O2 Zr1 (space group Pca2$_{1}$, orthorhombic), substitutional Re impurity at the Zr site by DD-RSH-CAM (remark: a further charge may be stable) => highest stable charge 3 e, lowest stable charge -3 e
substitutional Re on the Mo site with an adjacent H adatom in freestanding single-layer 2H-MoTe$_{2}$ by HSE06 => highest stable charge 2 e, lowest stable charge -1 e
wurtzite GaN (space group P63mc), O on N's site by DD-RSH-CAM (remark: this method missed its lab check) => highest stable charge 1 e, lowest stable charge 0.00 e
MgAl$_{2}$O$_{4}$ spinel, substitutional Na impurity at the Mg site by r2SCAN with HSE06 band edges (remark: a further charge may be stable; this method missed its lab check) => highest stable charge 0.00 e, lowest stable charge -1 e
alpha-SnO (space group P4/nmm, tetragonal), substitutional Li impurity at the Sn site by DD-RSH-CAM (remark: this method missed its lab check) => highest stable charge 0.00 e, lowest stable charge -1 e
Al1 As1, substitutional Ir impurity at the Al site by r2SCAN with HSE06 band edges => highest stable charge 2 e, lowest stable charge -1 e
sinoite (Si$_{2}$ON$_{2}$), substitutional Co impurity at the Si site by r2SCAN with HSE06 band edges (remark: this method missed its lab check) => highest stable charge 1 e, lowest stable charge -2 e
Al7 B1 N8 (space group Cm, monoclinic), substitutional vanadium impurity at the Al site, an ordered alloy, on the 4b site with 4 N neighbours at a mean 1.90 Å by DD-RSH-CAM (remark: this method missed its lab check) => highest stable charge 2 e
ordered Ga$_{0.125}$Al$_{0.875}$N (space group Cm, monoclinic), substitutional Be impurity at the Ga site, an ordered alloy by HSE06 (remark: a further charge may be stable; not checked against measurements) => highest stable charge 0.00 e, lowest stable charge -1 e
o-HfO$_{2}$ (space group Pca2$_{1}$, orthorhombic), substitutional Y impurity at the Hf site by r2SCAN with HSE06 band edges (remark: this method missed its lab check) => highest stable charge 1 e, lowest stable charge -1 e
Ge, interstitial F by DD-RSH-CAM (remark: a charge may not be stable; a lower state may be missing; a further charge may be stable; this method missed its lab check) => highest stable charge 1 e, lowest stable charge -1 e
In1 P1, substitutional Cd impurity at the In site by DD-RSH-CAM (remark: this method missed its lab check) => highest stable charge 0.00 e, lowest stable charge -1 e
ordered In$_{0.75}$Al$_{0.25}$As (space group P-43m, cubic), interstitial P, an ordered alloy by DD-RSH-CAM (remark: a lower state may be missing; a charge may not be stable; a further charge may be stable; this method missed its lab check) => highest stable charge 3 e
rutile MgF$_{2}$ (space group P4$_{2}$/mnm, tetragonal), interstitial Zn by r2SCAN with HSE06 band edges (remark: a further charge may be stable; a lower state may be missing; the guest may have taken a host atom's site) => highest stable charge 2 e
CO on P's site in free-standing monolayer phosphorene by HSE06 => highest stable charge 0.00 e, lowest stable charge -1 e
ordered Hf$_{0.5}$Zr$_{0.5}$O$_{2}$ (space group P-1, triclinic), substitutional Au impurity at the Zr site, an ordered alloy by DD-RSH-CAM => highest stable charge 1 e, lowest stable charge -3 e